Calculated properties

Compound & Symmetry & System & Method & Mean electron mass [electron masses] \\
\hline
B7As3Sb4 & R3 & -3.6% biaxial strain in the (0001) plane & HSE06 & 0.32 \\